Within r2SCAN+rVV10 with HSE06 band edges, Au(100) [Fm-3m] on PtP2(100) [Pa-3] (remark: this method failed a lab check: a barrier's change between two metals on one substrate) is found to have an electron barrier of 1.05 eV and a hole barrier of 0.709 eV.

Within r2SCAN with hybrid band edges, amorphous Al0.5Sc0.5O0.91N0.39 on GaN (remark: a learned potential made the glass; this method failed a lab check: barrier for electrons) is found to have an electron barrier of 1.36 eV.

Ag(100) [Fm-3m] on LiF(100) [Fm-3m] was studied in r2SCAN+rVV10 with HSE06 band edges (remark: this method failed a lab check: a barrier's change between two metals on one substrate), where its electron barrier equals 5.67 eV and its hole barrier equals 6.18 eV.

Within r2SCAN+rVV10 with HSE06 band edges, Ta2AlC(0001) [P6_3/mmc] on YNbO4(010) [C2/c] (remark: this method failed a lab check: a barrier's change between two metals on one substrate) is found to have an electron barrier of 0.737 eV and a hole barrier of 4.45 eV.

monolayer GeS on Pt(110) was studied in r2SCAN+rVV10 with HSE06 band edges (remark: the sheet didn't stay whole; this method failed a lab check: a barrier's change between two contacts, against spectra), where its electron barrier equals 1.00 eV and its hole barrier equals 1.40 eV.

Within r2SCAN with HSE06 band edges, ZrSi on GaAs(001) (remark: this method failed a lab check: a barrier's change between two contacts on one III–V crystal; this method failed a lab check: a barrier's change between two nitrides or other such compounds on Si or Ge) is found to have an electron barrier of 0.645 eV and a hole barrier of 0.580 eV.

Hf3Te2(001) [I4/mmm] on Ga2AsP(001) [P-4m2] [zincblende (100)] was studied in r2SCAN+rVV10 with HSE06 band edges (remark: this method failed a lab check: a barrier's change between two metals on one substrate), where its electron barrier equals 1.39 eV and its hole barrier equals 0.369 eV.

P4132 Ta3Al2C(100) on Fm-3m NdN(100) was studied in r2SCAN+rVV10 with HSE06 band edges (remark: this method failed a lab check: a barrier's change between two metals on one substrate; 4f levels left out), where its electron barrier equals -0.452 eV and its hole barrier equals 0.947 eV.

CoSi2(110) [Fm-3m] on CsF(110) [Fm-3m] was studied in r2SCAN+rVV10 with HSE06 band edges (remark: this method failed a lab check: a barrier's change between two metals on one substrate), where its electron barrier equals 3.80 eV and its hole barrier equals 3.55 eV.

amorphous Sc0.8In0.2O1.5 on 4H-SiC was studied in r2SCAN with hybrid band edges (remark: a learned potential made the glass; this method failed a lab check: barrier for electrons), where its electron barrier equals -0.301 eV.

Within r2SCAN+rVV10 with HSE06 band edges, P63/mmc Ru2B3(10-12) on P63/mmc Al5C3N(0001) (remark: this method failed a lab check: a barrier's change between two metals on one substrate) is found to have an electron barrier of 0.876 eV and a hole barrier of 1.43 eV.

Mg(10-11) [P6_3/mmc] on CaO(100) [Fm-3m] was studied in r2SCAN+rVV10 with HSE06 band edges (remark: this method failed a lab check: a barrier's change between two metals on one substrate), where its electron barrier equals 1.17 eV and its hole barrier equals 4.14 eV.

P63/mmc Ru(0001) on Immm Rb2PtS2(011) was studied in r2SCAN+rVV10 with HSE06 band edges (remark: this method failed a lab check: a barrier's change between two metals on one substrate), where its electron barrier equals 0.404 eV and its hole barrier equals 2.01 eV.

Within r2SCAN+rVV10 with HSE06 band edges, Ta2C(0001) [P-3m1] on WS2(0001) [P6_3/mmc] (remark: this method failed a lab check: a barrier's change between two metals on one substrate) is found to have an electron barrier of 0.739 eV and a hole barrier of 0.765 eV.

1L MoS2/Pt(111) was studied in r2SCAN+rVV10 with HSE06 band edges (remark: this method failed a lab check: a barrier's change between two contacts, against spectra), where its electron barrier equals 0.896 eV and its hole barrier equals 1.18 eV.

Ho(0001) [P6_3/mmc] on Li2CN2(101) [I4/mmm] was studied in r2SCAN+rVV10 with HSE06 band edges (remark: this method failed a lab check: a barrier's change between two metals on one substrate; 4f levels left out), where its electron barrier equals 1.14 eV and its hole barrier equals 3.77 eV.

Within r2SCAN+rVV10 with HSE06 band edges, Pd(111) [Fm-3m] on Ba3P2O8(0001) [R-3m], coincidence cell 2 (remark: this method failed a lab check: a barrier's change between two metals on one substrate) is found to have an electron barrier of 5.35 eV and a hole barrier of 1.71 eV.

Within r2SCAN+rVV10 with HSE06 band edges, Al(100) [Fm-3m] on MgGeO3(110) [C2/c] (remark: this method failed a lab check: a barrier's change between two metals on one substrate) is found to have an electron barrier of 0.187 eV and a hole barrier of 4.40 eV.

Within r2SCAN+rVV10 with HSE06 band edges, B-type pentoxide-structured Ta2O5(100) covered by Ga(010) is found to have an electron barrier of 0.542 eV.

Within r2SCAN+rVV10 with HSE06 band edges, Au(111) [Fm-3m] on Li3As(0001) [P6_3/mmc] (remark: this method failed a lab check: a barrier's change between two metals on one substrate) is found to have an electron barrier of 0.432 eV and a hole barrier of 0.650 eV.

Au(111) [Fm-3m] on CuGaO2(11-20) [R-3m], coincidence cell 3 was studied in r2SCAN+rVV10 with HSE06 band edges (remark: this method failed a lab check: a barrier's change between two metals on one substrate), where its electron barrier equals 1.51 eV and its hole barrier equals 0.931 eV.

MoN(10-10) [P6_3mc] on SrZrO3(010) [Pnma] was studied in r2SCAN+rVV10 with HSE06 band edges (remark: this method failed a lab check: a barrier's change between two metals on one substrate), where its electron barrier equals 1.41 eV and its hole barrier equals 3.89 eV.

Ti(0001) [P6_3/mmc] on AlPO4(0001) [P3_121] was studied in r2SCAN+rVV10 with HSE06 band edges (remark: this method failed a lab check: a barrier's change between two metals on one substrate), where its electron barrier equals 2.37 eV and its hole barrier equals 5.47 eV.

Fm-3m Au(111) on F-43m AlP(111)B, fit 2 was studied in r2SCAN+rVV10 with HSE06 band edges (remark: this method failed a lab check: a barrier's change between two metals on one substrate), where its electron barrier equals 0.846 eV and its hole barrier equals 1.42 eV.

WC(10-10) [P-6m2] on BeO(11-20) [P6_3mc] was studied in r2SCAN+rVV10 with HSE06 band edges (remark: this method failed a lab check: a barrier's change between two metals on one substrate), where its electron barrier equals 5.00 eV and its hole barrier equals 4.60 eV.

Within r2SCAN+rVV10 with HSE06 band edges, 1L PtTe2/Ti(10-10) (remark: the sheet didn't stay whole; this method failed a lab check: a barrier's change between two contacts, against spectra) is found to have an electron barrier of 1.16 eV and a hole barrier of -0.505 eV.

MoP(0001) [P-6m2] on CdSnP2(110) [I-42d], coincidence cell 2 was studied in r2SCAN+rVV10 with HSE06 band edges (remark: this method failed a lab check: a barrier's change between two metals on one substrate), where its electron barrier equals 0.253 eV and its hole barrier equals 0.946 eV.

YMg(111) [Pm-3m] on B6O(0001) [R-3m] was studied in r2SCAN+rVV10 with HSE06 band edges (remark: this method failed a lab check: a barrier's change between two metals on one substrate), where its electron barrier equals -0.254 eV and its hole barrier equals 3.06 eV.

Within r2SCAN+rVV10 with HSE06 band edges, I4/m Ti4O5(001) on P4/nmm LaCuOS(001) (remark: this method failed a lab check: a barrier's change between two metals on one substrate) is found to have an electron barrier of 1.22 eV and a hole barrier of 1.64 eV.

Within r2SCAN+rVV10 with HSE06 band edges, SmRh(110) [Pm-3m] on Ba3Nb2O8(01-15) [R-3m] (remark: this method failed a lab check: a barrier's change between two metals on one substrate; 4f levels left out) is found to have an electron barrier of 0.773 eV and a hole barrier of 5.42 eV.

Within r2SCAN+rVV10 with HSE06 band edges, NbN(100) [Fm-3m] on C(100) [Fd-3m] (remark: this method failed a lab check: a barrier's change between two metals on one substrate) is found to have an electron barrier of 4.48 eV and a hole barrier of 0.823 eV.

Within r2SCAN+rVV10 with HSE06 band edges, VIr3(100) [Pm-3m] on Sb2S3(100) [Pnma] (remark: this method failed a lab check: a barrier's change between two metals on one substrate) is found to have an electron barrier of 1.06 eV and a hole barrier of 0.724 eV.